A (110)-oriented film of PdSc (~9 Å thick, outermost Sc replaced by Hf) was studied in HSE06, where its calculated band gap equals 0.00 eV.

a Fr2Se3(110) slab in Cmc21 (slab thickness = 19.5 Å) was studied in HSE06, where its calculated band gap equals 1.91 eV.

Within HSEsol, PbSnGe10S2Se10 in Cm is found to have a calculated band gap of 0.42 eV.

Within PBEsol+D3(BJ), ZnKP in P63/mmc is found to have a calculated band gap of 1.15 eV.

A (101)-oriented film of Ag2RhMg3 (film thickness ~9 Å, plane indexed on the ordered lattice) was studied in r2SCAN, where its calculated band gap equals 0.00 eV.

Within PBEsol, a magnesium sesquicarbide(010) slab in C2/m (slab thickness = 11.6 Å) is found to have a calculated band gap of 1.71 eV.

Within HSE06, a Zn3BeS4(100) slab in I-42m (slab thickness = 5.2 Å) is found to have a calculated band gap of 1.81 eV.

an Al5P2AsSb2(100) slab in Imm2 (slab thickness = 8.2 Å) was studied in HSE06, where its calculated band gap equals 1.73 eV.

Zn3Cd3Sn5GeAs12 in P1 was studied in r2SCAN+rVV10 (remark: doubtful: the gap is so narrow that the bands may be crossed or inverted), where its calculated band gap equals 0.10 eV.

Within HSE06, Pd12NbZrSb2 in I4/mmm is found to have a calculated band gap of 0.00 eV.

LaGeI in P-3m1 was studied in HSE06+D3(BJ), where its calculated band gap equals 0.00 eV.

Experimentally, bulk MgSiO3 (enstatite, Pbca) has a band gap of 8.8 eV (300 K, normal-incidence specular reflectance). a CaIrO3-type magnesium metasilicate(110) slab (slab thickness = 10.3 Å) was studied in r2SCAN, where its calculated band gap equals 4.13 eV.

an AlAuHf(10-10) slab in P-62m (slab thickness = 11.7 Å) was studied in HSE06, where its calculated band gap equals 0.00 eV.

an AgBa2LiP2(11-20) slab in P-6m2 (slab thickness = 11.1 Å) was studied in N12, where its calculated band gap equals 0.63 eV.

VSe2N3Cl2 in P-1 was studied in r2SCAN+D3(BJ), where its calculated band gap equals 0.79 eV.

Within HSE06, Ni2Nb in P63/mmc is found to have a calculated band gap of 0.00 eV.

Within HSE06, Pb4Sn4S2Te5Se in P2/m is found to have a calculated band gap of 0.32 eV.

chalcopyrite beryllium silicon nitride was studied in HSE06, where its calculated band gap equals 4.89 eV.

Within PBEsol+DMFT, WNi4 in I4/m is found to have a calculated band gap of 0.00 eV.

a Zn2Ni2NbTi(11-20) slab in P-3m1 (slab thickness = 8.5 Å) was studied in HSE12, where its calculated band gap equals 0.00 eV.

Within HSE06, the (10-11) surface of D019 WIr3 in P63/mmc (6.4 Å film) is found to have a calculated band gap of 0.00 eV.

Pt4Rh4Mo in I4/mmm was studied in MS-B86bl, where its calculated band gap equals 0.00 eV.

Within HSE03, Ni2NbTaSi4 in P4mm is found to have a calculated band gap of 0.00 eV.

InZnAsTe in R3m was studied in MS0, where its calculated band gap equals 0.40 eV.

Within LDA, SbTeBr in P3m1 is found to have a calculated band gap of 0.59 eV.

a MnV2Ti(010) slab in Immm (slab thickness = 12.4 Å) was studied in HSE06, where its calculated band gap equals 0.00 eV.

SbSeCl in P3m1 was studied in GW (G0W0@PBE), where its calculated band gap equals 1.50 eV.

Within r2SCAN, an Ag3PSe4(100) slab in Pmn21 (slab thickness = 15.7 Å) is found to have a calculated band gap of 1.23 eV.

In experiments on Fe3C (Pnma), the band gap is 0 eV (a metal, no gap). cementite (iron carbide) in Pnma was studied in HSE06, where its calculated band gap equals 0.00 eV.

Ag2RbKO4 in Amm2 was studied in r2SCAN, where its calculated band gap equals 1.30 eV.

Within PBEsol, Ni2La2O5 in P42/m is found to have a calculated band gap of 0.70 eV.

SrPt2Si in P6222 was studied in HSE06, where its calculated band gap equals 0.00 eV.